Computed values

a-SiO₂/(Mg,La)Ox/a-HfO₂ (Mg:La = 75:25 in the interlayer) by r²SCAN (remark: a learned potential made the glass) -> thickness increase 1.83 Å, energy per cation with respect to the bulk crystalline oxide -0.135 eV
amorphous SiO2/HfO2 with an oxide layer of 75% Mg and 25% Sr by r²SCAN (remark: a learned potential made the glass) -> thickness increase 1.72 Å, energy per cation with respect to the bulk crystalline oxide -0.273 eV
amorphous SiO2/HfO2 with an oxide layer of 75% Ta and 25% Sn by r²SCAN (remark: a learned potential made the glass) -> thickness increase 3.20 Å, energy per cation with respect to the bulk crystalline oxide 0.345 eV